| crystal | symmetry | system | theory | remark | result |
|---|---|---|---|---|---|
| GaNiCoHf | F-43m | (110) face, 4.2 Å film | r2SCAN | doubtful | near-Fermi-level density of states (DOS, window half-width ≈ 0.2 eV) 0.561 states/eV per atom |
| La2PAs | P4/mmm | - | PET-OMat-S (machine-learned potential) | - | incompressibility 68 GPa |
| Ru5TaTi4 | P4/mmm | (110) face, 8.7 Å film | AM05 | - | near-Fermi-level density of states (DOS, window half-width ≈ 0.2 eV) 0.721 states/eV per atom |
| plutonium(III) chloride (PuCl3) | P63/m | - | mTASK | - | largest local magnetic moment (spin contribution) 5.093 Bohr magnetons |